{"compound": "amorphous Al2O3 with 7.2 OH per nm²", "system": "MoO2Cl2 adsorbed on a full inhibitor layer of chlorotrimethylsilane (bound by SiMe3Cl + H* → SiC3H9* + HCl; 2.7 per nm²), 1.11 nm² cell", "method": "ωB97M-V//r2SCAN+rVV10", "remark": "not checked against measurements; one patch of a glass that a learned potential made; the slab has a lower form", "ΔE_ads for the molecularly adsorbed state (negative = stable) [eV]": -0.63}
{"compound": "pristine W(110)", "system": "Mo(CO)6 adsorbed on a full inhibitor layer of pyridine (bound by pyridine → C5H4N* + ½ H2; 4.7 per nm²), less one molecule per cell,, supercell area of 1.48 nm²", "method": "rev-vdW-DF2//r2SCAN+rVV10", "remark": "not checked against measurements", "ΔE_ads for the molecularly adsorbed state (negative = stable) [eV]": -0.72}
{"compound": "non-crystalline Si3N4 with 4.3 surface NH2 and 4.3 surface NH per square nanometer", "system": "Hf(NO3)4 adsorbed on a full inhibitor layer of acetic acid (bound by AcOH + NH2* → C2H3O2* + NH3; 4.3 per nm²), less one molecule per cell,, supercell area of 1.16 nm²", "method": "ωB97M-V//r2SCAN+rVV10", "remark": "not checked against measurements; one patch of a glass that a learned potential made; the slab has a lower form", "ΔE_ads for the molecularly adsorbed state (negative = stable) [eV]": -1.62}
{"compound": "a-TiO2 (4.1 OH/nm²)", "system": "H2 adsorbed on a full inhibitor layer of trimethoxy(propyl)silane (bound by Si(nPr)(OMe)3 + H* → SiC5H13O2* + CH4O; 2.0 per nm²), supercell area of 1.46 nm²", "method": "rev-vdW-DF2//r2SCAN+rVV10", "remark": "r2SCAN+rVV10 missed its lab check on layers' densities and losses; one patch of a glass that a learned potential made", "ΔE_ads for the molecularly adsorbed state (negative = stable) [eV]": -0.06}
{"compound": "pristine Cu(111)", "system": "RuO4 adsorbed on a full inhibitor layer of aniline (bound by aniline → C6H6N* + ½ H2; 5.4 per nm²), less one molecule per cell,, supercell area of 1.48 nm²", "method": "optB88-vdW//r2SCAN+rVV10", "remark": "not checked against measurements; it binds more strongly between the inhibitors; the adsorbed precursor is ionized, so this holds only at about one per cell", "ΔE_ads for the molecularly adsorbed state (negative = stable) [eV]": -0.70}
{"compound": "bare Ru(0001)", "system": "H2 adsorbed on a full inhibitor layer of trimethoxy(propyl)silane (bound by Si(nPr)(OMe)3 → SiC6H15O3* + ½ H2; 1.9 per nm²), 1.57 nm² cell", "method": "RPBE//r2SCAN+rVV10", "remark": "r2SCAN+rVV10 missed its lab check on layers' densities and losses; the adsorbed molecule has a nearly broken bond; the reference surface relaxed to a lower form", "ΔE_ads for the molecularly adsorbed state (negative = stable) [eV]": 0.12}
{"compound": "pristine Mo(110)", "system": "Mo(CO)6 adsorbed on a full inhibitor layer of hexanethiol (bound by HexSH → C6H13* + S* + ½ H2; 2.6 per nm²), supercell area of 1.54 nm²", "method": "optB88-vdW//r2SCAN+rVV10", "remark": "not checked against measurements", "ΔE_ads for the molecularly adsorbed state (negative = stable) [eV]": -0.83}
{"compound": "a-SiO2 (4.1 OH/nm²)", "system": "MoCl5 adsorbed on a full inhibitor layer of (dimethylamino)trimethylsilane (bound by SiMe3(NMe2) + H* → SiC3H9* + C2H7N; 2.8 per nm²), supercell area of 1.45 nm²", "method": "HSE06-D3(BJ)//r2SCAN+rVV10", "remark": "not checked against measurements; one patch of a glass that a learned potential made; the slab has a lower form", "ΔE_ads for the molecularly adsorbed state (negative = stable) [eV]": -0.73}